Computed values

## V_Ga near the SiO$_2$/(1-100)-oriented GaN interface, 1.5 Å into the GaN from interface 2, at a site bonded to 4 N
HISS results
remark: one site in one model; not converged with the cell's size; the same calculation in HSE06 missed its lab check
effective U for charge state -2: 1.00 eV

## a 3-atom Rh cluster on bare RuO2(110), lowest form found, unreacted with the surface
RPBE results
remark: the same calculation in r2SCAN+rVV10 missed its lab check; the intact adatom is only metastable; the slab's magnetism may be an artefact; its magnetic state differs between methods
energy gain per atom on clustering of isolated adatoms (positive if clustering is favourable): 0.79 eV
reaction energy for cluster(N) → cluster(N−1) + isolated adatom, all adsorbed: 1.47 eV

## rhombohedral AlLaO$_3$ (R-3c), Si–Hf defect pair (SiAl–HfAl), charge +2, C1 symmetry, atom: the defect's Si, with 6 O as neighbours
PBEsol at r2SCAN's lattice results
Einstein frequency along the stiffest axis (all other atoms fixed): 520 cm-1

## Si0.5Ge0.5(100)-(2×1), with one H on each dimer atom, one impact of a neutral 25 eV Ar atom, incident along the normal, on a line that passes 0.67 Å from H 1.4 Å above the top and 1.18 Å from Ge at the top, slab at 0 K
r2SCAN+rVV10 on r2SCAN geometries results
remark: not checked against measurements; a longer run might end differently; one trajectory, not a mean
energy of the relaxed slab containing the Ar, plus the ejecta at rest, minus that of the untouched slab and the free projectile: 9.07 eV

## the aqueous cleavage of the Zn-S bond of Zn(OH)(H2O)2-SH (a cluster model of ZnS) by acid hydrolysis with H3O⁺, 3 further explicit waters, etchant at 1 mol/L, hydrolysis
ωB97M-V/SMD//B3LYP-D4 results
remark: this method missed its lab check; includes the metal's uptake of water; the metal may hold too few waters
relative Gibbs energy of the pre-reactive complex (25 °C, separated reactants as zero): -42.5 kJ mol⁻¹
Gibbs energy of activation Δ‡G from separated reactants (zinc–sulfur bond cleavage, T = 25 °C): 13.1 kJ mol⁻¹
Gibbs free energy of the product complex relative to the separated reactants at 25 °C: -8.1 kJ mol⁻¹

## clean GaN(10-10) surface, ordered monolayer of the thiol C11H25NS (R-SH → RS* + H*, R = 11-aminoundecyl, H* on a surface anion), 3.04 molecules per nm², 1 per cell
rev-vdW-DF2 results
remark: not checked against measurements
energy change per molecule on reaction of the gas with the uncoated surface (negative if energy is released): -3.64 eV
areal reaction energy ΔE/A (uncoated surface and gas as reference, ΔE < 0 favorable): -11.1 eV/nm²

## a-Si$_2$N$_2$O bearing 1.7 NH$_2$, 3.4 OH and 3.4 NH nm⁻², after adsorption of 5.1 HF nm⁻², 1.18 nm² cell
r2SCAN+rVV10 results
remark: a rebuilt layer, which a real surface needn't reach; one patch of a glass that a learned potential made; the starting surface has a lower form
Q$_{Bader}$ (mean, before modification) of surface N that ends up bonded to 1 added H: -2.31 e
Q$_{Bader}$ (mean, after modification) of surface N bonded to 1 added H: -1.92 e
mean interatomic distance, prior to modification, along the N–Si back bonds that stay intact, for surface N binding 1 added H: 1.735 angstrom
mean bond distance from surface N carrying 1 added H to its back-bonded Si neighbors, intact bonds, after modification: 1.709 angstrom

## β-Ga2O3 (C2/m), S on O's site, on the O site with 3 Ga neighbours at a mean 1.91 Å, net spin 0 μB at charge +4 and 1 μB at charge +3, in a metastable form at charge +4
DD-r2SCAN results
remark: it has rearranged away from the named sites; the same atoms are lower as another defect; a lower electronic state was found; one charge is never the lowest (negative U); one vibration describes it poorly; the host also self-traps holes; from an extrapolated curve; such barriers missed their lab check, and real ones can be far lower
nonradiative hole capture barrier in the Marcus approximation, charge state +3 before capture: 0.04 eV

## the reaction H2O* → OH* + H* on Si-terminated MnP-type RhSi(011) (axes b < a < c) precovered with 12.6 Si per nm², 1.58 nm² cell
harmonic transition-state theory on r2SCAN+rVV10//rev-vdW-DF2 results
remark: the same calculation in rev-vdW-DF2 missed its lab check on clean surfaces' barriers; the surface itself rearranges; the layer rearranges into a higher form than its reference, and a lower one may exist; the search may have missed a lower arrangement of the layer
log10 of the forward rate constant in s⁻¹ at 200 °C: 12.4
log10 of the forward rate constant in s⁻¹ at 300 °C: 12.4
log10 of the forward rate constant in s⁻¹ at 400 °C: 12.5
log10 of the reverse reaction rate per site in s⁻¹ at unit coverages and 300 °C: 1.4
log10 of the fraction of gas-phase collisions with the surface that lead to reaction at 300 °C: 0.0

## an O vacancy holding one H in amorphous In-Sn oxide (In:Sn = 5:1), mean over sites
DD-PBE0 results
remark: a learned potential made the glass; not checked against measurements; some of its traps are shallow in r2SCAN, and may ionise in a larger cell; leaves out sites that trap nothing; at some sites another trap is over 1 eV lower
(+/-) charge transition level below the CBM: -0.96 eV
energy of the conduction band minimum relative to the (+1/-1) transition level, after any downhill hop at each charge: -1.17 eV

## clean Ir(111) surface, band of the antisymmetric N-H stretch of NH2 bonded to two Ir (2 modes per cell) at the reacting site after the step N2H4 → NH2* + NH2* (N2H4 dissociates at its N-N bond), 1.0 nm² cell
PBEsol results
remark: the product may have lower forms
mean bond length ⟨r⟩ of the stretching bonds: 1.027 angstrom

## CaMgSi$_2$O$_6$ glass, reaction Mg-O + NH3 → Mg-NH2 + H-O of one molecule with one Mg-O bond, at one 2.19 Å bond picked as typical, with the attacked Mg bonded to 6 O, and the leaving O to 1 Si, 2 Mg and 1 Ca at angles of 93°, 113° and 138° to the bond
rev-vdW-DF2 on r2SCAN+rVV10 geometries results
remark: not checked against measurements; a learned potential made the glass; other bonds change too; the search is unsure in glasses with a metal
E(pre-reaction complex) − E(empty glass) − E(free molecule): -0.04 eV